Calculated properties

- tetragonal Cs2PbCl2At2 (I4/mmm, No. 139), uniaxial ε_[110] = +2%, ε⊥ = 0: r²SCAN mean NN distance 3.262 Å, min. At–1NN distance 3.285 Å, longest center-to-vertex distance in the At coordination polyhedron 3.285 Å
- orthorhombic In5PAsSb3 (Imm2, No. 44), P = 1 GPa: SCAN atomic volume 30.8 Å³ per atom
- rhombohedral B4P2AsSb (R3m, No. 160): optB88-vdW (remark: doubtful: it includes the strain energy of another functional's geometry) heat of formation -0.02 eV/atom
- monoclinic SnGe3S4 (Pm, No. 6), (001) biaxial strain, ε = -2.4%: r2SCAN+rVV10 lowest zone-center optical phonon frequency (negative if imaginary) 41.96 cm^-1
- orthorhombic ZrSi2C3 (Imm2, No. 44), uniaxially strained by -3% along [010]: GGA-PBEsol lowest zone-center optical phonon frequency (negative if imaginary) 158.7 cm^-1
- monoclinic Al2SSe2 (Cm, No. 8): SevenNet-0 (machine-learned potential) heat of formation -0.92 eV/atom
- orthorhombic La2Y2BiSb (Imma, No. 74): PET-MAD-S 1.6 (machine-learned potential) Hill shear modulus 26.33 GPa, E_VRH 67.89 GPa, maximum zone-centre phonon frequency ω_max of the modelled cell 174.5 cm^-1, mixing energy relative to LaYBi and LaYSb in the P4/nmm structure 2.100 meV/atom, Poisson's ratio (Voigt–Reuss–Hill average) 0.289, polycrystalline P-wave velocity 3.596 km s⁻¹
- trigonal InGa4AlSb6 (P3m1, No. 156), uniaxially strained by -3% along [11-20]: r²SCAN atomic volume 29.5 Å³ per atom
- zircon (ZrSiO4), (110) plane strained biaxially by +4.5%, remaining dimensions unchanged: LC-ωPBE calculated direct gap Eg,dir 12.00 eV
- IrPt (P4/nmm), on the lattice of FePt: HSE (remark: doubtful: it relaxed to a cell whose proportions differ from the given one's by over 8%) density of electronic states g(E) within roughly 0.2 eV on either side of the Fermi level 0.930 states/eV per atom, mean Fermi speed 4.378 10⁵ m/s
- ScNiAl2 (Cmcm): r²SCAN unit-cell parameter a 3.986 Å, lattice parameter b 9.506 Å, c 6.658 Å, calculated density 4.150 g/cm^3, mean NN distance 2.467 Å
- hexagonal MoNi3 (P63/mmc, No. 194): PBEsol+DMFT calculated E_gap 0.00 eV